With r2SCAN meta-GGA, we obtain for monoclinic MnFeB₂ (#11) a hyperbolic bandwidth of 0.00 eV, a chroma √(a*² + b*²) of 4, a perceptual lightness L* of 78, a red–green coordinate a* of 1, a b* value of 4 and a minimum ħω_p over polarizations of 3.41 eV. Calculations on the (121) surface of Cs3SCl (Pnma) with r2SCAN meta-GGA yield an E_surf of 0.17 J/m². With AMSET (on r2SCAN's bands), we obtain for trigonal MgZn₄O₅ (#156) (wavelength: 355, thickness: 2000, diameter: 50, bias: 3, gap: G0W0, bands: semilocal) a μn (photodiode) of 181.3 cm²/(V s) and a photodiode hole mobility μh of 12.4 cm²/(V s). Calculations on α-NdB₃O₆ with r2SCAN meta-GGA yield a density of 4.46 g/cm^3 and an energy above the lowest-energy combination of other phases of 11 meV atom⁻¹.